Crystal  Symmetry  Case  Method  Remark  WF [eV]
(1 1 0)-oriented tetragonal intermetallic Sc5ZrRh4 surface  P4/mmm  6.8 Å film  DFT-HSE06  -  3.8
(1 1 1)-oriented cubic intermetallic HoIn3 surface  Pm-3m  5.3 Å film  PBEsol+SOC  -  3.6
(0 0 1)-oriented tetragonal hafnium zirconium carbide HfZr2C3 surface  I4/mmm  13.9 Å film  DFT-r2SCAN  -  4.0
RhCu2In  I-4m2  (100) surface, 7.8 Å film  DFT (LDA)  -  4.5
(10-10)-oriented rhombohedral potassium bismuth telluride KBiTe2 surface  R-3m  5.2 Å film  DFT (LDA)  doubtful  4.9
(1 1 0)-oriented tetragonal intermetallic Mg5Rh4Pt surface  P4/mmm  6.6 Å film  DFT-PBEsol  -  4.5
monoclinic tantalum tin sulfide TaSnS4  P21/m  2D sheet, 2 layers  r2SCAN+rVV10  -  5.8
(10-10)-oriented trigonal intermetallic Pt7Au2 surface  P-31m  8.4 Å film  TM  -  5.3